First-principles data

Calculations on Na_{Si} in 4H-carborundum (4H, Si(k) site, q = -3, defect concentration 1×10²⁰ cm⁻³, free-carrier scattering neglected, directionally averaged) with PBEsol (partly with r2SCAN force constants) + T-matrix and Boltzmann transport (remark: the same calculation in r2SCAN missed its lab check on dopants that give free carriers; the defect's scattering is probably a little low; from a small supercell, whose images affect the defect strongly) yield a lattice thermal conductivity at 300 K (free paths limited by boundaries to 20 nm) of 23.8 W/(m K), a lattice thermal conductivity at 300 K (free paths limited by boundaries to 100 nm) of 50.4 W/(m K) and a lattice thermal conductivity at 300 K (free paths limited by boundaries to 1000 nm) of 98.9 W/(m K).
Calculations on an N atom (in C4H11N2, which has no bond to the surface; bonded to H and 2 C; donating an H bond to O; N-C 1.32 to 1.46 Å) of reacted N,N'-dimethylacetamidine (turned into C4H11N2 (with H from the slab, with no bond to the surface)) on α-cristobalite SiO₂(101) surface with 4.9 single silanol groups per nm² (0.61 nm⁻² coverage) with r2SCAN+rVV10 (remark: other products may be lower) yield a bond length N-H of 1.07 Å, a hydrogen-bond length from H to its acceptor (donated to O) of 1.62 Å and a height above the adsorbate-free surface's top heavy atom of 1.4 Å.
Calculations on H in place of N at the 180° domain wall on (11-20) in wurtzite AlN (the armchair inversion boundary, charge +2, one defect per 107 Å² of wall) with r2SCAN+rVV10 (remark: not checked against measurements; uncorrected for its images' field, which can attract the wall) yield a binding energy to the wall (positive if they attract) of 0.389 eV and a size of its energy difference between the two domains of 0.000 eV.
Calculations on Ga-doped wurtzite Al₀.₇₅Sc₀.₂₅N with Ga on 16.7% of cation sites ((0001) epitaxial film, biaxial strain of -2%, alloy modelled by one Al₂₈Sc₁₂Ga₈N₄₈ SQS, spatially uniform P reversal passing through hexagonal BN-like layers) with r2SCAN (remark: not checked against measurements) yield a switching barrier of 488.2 meV per formula unit and an energy of the reversed state relative to the start, with the dopants left in place of 4.6 meV per formula unit.
Calculations on Ba-substituted perovskite SrTiO₃ (6 Ba on Sr sites per 8 formula units) (one quasi-random structure, cell and atomic positions fully optimized) with PBEsol (remark: not checked against measurements) yield an energy relative to 0.25 perovskite SrTiO3 + 0.75 perovskite BaTiO3 of 10.9 meV per formula unit.
With harmonic transition-state theory on RPBE//rev-vdW-DF2, we obtain for BHN(C(CH₃)(NCH₃))(CH₃)* + H* formation from BH₂N(C(CH₃)(NCH₃))(CH₃)* on a (111)-oriented Cu surface a log10 of the backward rate constant in s⁻¹ (300 °C, per site at unit coverages) of 10.4 and a log10 of the reaction probability per collision from the gas (300 °C) of -14.2.
With scalar-relativistic r2SCAN, we obtain for an isolated pair of neutral K and Fe atoms (lowest electronic state found, spin-unrestricted) an expectation value of S² (0.5 Å apart) of 0.76, an expectation value of S² (0.6 Å apart) of 0.75, an expectation value of S² (0.7 Å apart) of 0.75, an expectation value of S² (0.8 Å apart) of 0.75, an expectation value of S² (0.9 Å apart) of 0.75 and an expectation value of S² (1 Å apart) of 0.75.
With HSE06 + Boltzmann transport with a constant mean free path, we obtain for Pd₅InP (P4/mmm, No. 123) (relaxed using the r2SCAN functional) (remark: the same calculation in r2SCAN missed its lab check; a component's sign depends on the scattering that is assumed) an ordinary weak-field Hall coefficient at 295 K (negative if electron-like) (field along a) of -3.03 ×10⁻¹⁰ m³/C, an ordinary weak-field Hall coefficient at 295 K (negative if electron-like) (field along c) of 5.30 ×10⁻¹⁰ m³/C and an ordinary weak-field Hall coefficient at 295 K (negative if electron-like) (averaged over directions) of -0.255 ×10⁻¹⁰ m³/C.